r2SCAN run on Σ17(530) GB in Mo finished: boundary energy = 2.066 J/m², excess volume = 0.228 Å
r²SCAN (VASP, on a learned potential's structure, cutoff ev: 450, mesh ang: 45, semicore: True) run on a (10-14) grain boundary in Ru, second form finished: boundary energy = 1.911 J/m²